Calculated properties

Q: What does DFT (PBEsol) give for TaVSe5 [#12]?
A: The mean distance from the Se site to its 2 nearest neighbours is 2.391 Å.